First-principles data

compound	space group	theory	result
InN	-	r2SCAN with the gap of HSE06, with independent particles	imaginary refractive index k of the film at 193 nm 1.23; index of refraction of the film at 193 nm 2.05
GaVO₄	Cmcm, #63	r2SCAN with the gap of HSE06, with independent particles	imaginary refractive index k of the film at 193 nm 0.89; index of refraction of the film at 193 nm 2.51
CaHf₃C₂N₂	P6₃/mmc, #194	r2SCAN, with independent particles	imaginary refractive index k of the film at 193 nm 1.45; index of refraction of the film at 193 nm 2.43
MnP-type IrSi	Pnma, #62	r2SCAN, with independent particles	imaginary refractive index k of the film at 193 nm 2.11; index of refraction of the film at 193 nm 2.78; film thickness required to reach an optical density of 3 at 193 nm 48 nm